First-principles data

PdCs₂Te₂(100) slab (Immm), 6.1 Å thick film / DFT-PBEsol / E_vac − EF: 2.85 eV
NiCoMo₂ (P4/mmm), neutral V_Co center, 32-atom simulation cell, with respect to the elemental phases / GAM (remark: doubtful: it includes the strain energy of another functional's geometry) / energy of formation: 2.96 eV
RbGdTe4 (P4/nbm), (100) surface, 6.8 Å film / DFT-PBEsol / maximum site-projected spin moment: 6.968 μ_B
ThSi2-type yttrium disilicide(110) slab, 11.1 Å thick film / DFT-HSE06 / mean density of states in a window of roughly ±0.2 eV centred on EF: 0.379 states/eV per atom
Pt4Cu5 (I4/mmm), (001) surface, 7.6 Å film / r²SCAN+SOC / computed energy band gap: 0.00 eV
Ga₂Sc₃N₅(010) slab (Immm), 4.4 Å thick film / DFT-HSE06 / EA: 2.21 eV
Cr3Si (Pm-3n), Ge substituting for Cr, 1 in 24 / revTPSS (remark: doubtful: it includes the strain energy of another functional's geometry) / substitutional energy: 1.81 eV
CdO (cadmium oxide), (101) film, ~10 Å thick, outermost Cd replaced by Mg / DFT (LDA) / EA: 4.74 eV
Ru9Ir7 (P3m1), Pd substituting for Ru (site 7 of 9), 3.7% Pd / DFT-r2SCAN / mean density of states in a window of roughly ±0.4 eV centred on EF: 0.917 states/eV per atom
TiZr₃HfN₅ (I4mm), O_N center (next to 4 Hf and 2 Zr), 1 of 25 replaced / BEEF-vdW / substitutional energy: -1.32 eV
Ni₅Pt₆Mn(001) slab (P2/m), 6.5 Å thick film / DFT-HSE06 / computed energy band gap: 0.00 eV
ScAgP2Se6, S substituting for Se in a sheet, 1 in 18 / DFT-r2SCAN / IP: 5.96 eV
ZrTl₂Br₆ (R-3) / revPBE0 / computed widest DOS gap near the Fermi level EF: 4.349 eV / computed energy gap between occupied and unoccupied states: 4.349 eV
Pb₅Se₂Te₃ (I4/mmm) / HISS / computed lowest direct band-gap energy E_dir: 0.962 eV
Au₃RhCa₄ (R-3m) / N12 (remark: doubtful: it includes the strain energy of another functional's geometry) / ΔHf: -0.51 eV/atom
Al₃In₂P₄Sb (Cm), neutral Pᵢ center, 30-atom simulation cell, with respect to the elemental phases / DFT-PBEsol / energy of formation: 2.40 eV